wurtzite AlN with Sr on 25% of the cation sites and Ti on 25% of the cation sites (stress-free, one quasi-random Al24Sr12Ti12N48 cell, single domain) was studied in HSE06 hybrid DFT (remark: the same calculation in r2SCAN+rVV10 missed its lab check), where its piezoelectric strain coefficient d33 equals 11.2 pm/V, its piezoelectric strain coefficient d31 equals -4.0 pm/V, its piezoelectric strain coefficient d15 equals -3.5 pm/V and its d33,f (clamped film, along c) equals 7.22 pm/V. Within HSE06 hybrid DFT, gallium-doped Hf0.5Zr0.5O2 in the polar Pca2_1 phase, Ga on 6.25% of cation sites with compensating V_O on 1.56% of O sites (stress-free, one Hf15Zr15Ga2O63 SQS, monodomain, 1 = long axis, 3 = polarization direction with fluorite as the nonpolar reference) (remark: not checked against measurements) is found to have a piezoelectric strain coefficient d33 of -1.0 pm/V, a piezoelectric strain coefficient d31 of -5.2 pm/V, a piezoelectric strain coefficient d32 of -2.2 pm/V, a piezoelectric strain coefficient d15 of -5.5 pm/V, a piezoelectric strain coefficient d24 of 10.1 pm/V and a d33,f (clamped film, along c) of -2.90 pm/V. Within r2SCAN+rVV10, wurtzite AlN with Li on 16.7% of the cation sites and P on 16.7% of the cation sites (stress-free, one quasi-random Al32Li8P8N48 cell, single domain) (remark: this method missed its lab check) is found to have a piezoelectric strain coefficient d33 of 8.1 pm/V, a piezoelectric strain coefficient d31 of -2.3 pm/V, a piezoelectric strain coefficient d15 of -1.5 pm/V and a d33,f (clamped film, along c) of 6.51 pm/V. Hf0.5Zr0.5O2 in the polar orthorhombic Pca2_1 structure with Y replacing 3.12% and Gd replacing 3.12% of the cations, charge-balanced by vacancies on 1.56% of the O sites (stress-free, one Hf15Zr15YGdO63 SQS, monodomain, 1 = long axis, 3 = polarization direction with fluorite as the nonpolar reference) was studied in r2SCAN+rVV10 (remark: not checked against measurements), where its piezoelectric strain coefficient d33 equals -2.6 pm/V, its piezoelectric strain coefficient d31 equals -1.7 pm/V, its piezoelectric strain coefficient d32 equals -2.8 pm/V, its piezoelectric strain coefficient d15 equals -2.3 pm/V, its piezoelectric strain coefficient d24 equals 7.3 pm/V and its d33,f (clamped film, along c) equals -4.05 pm/V.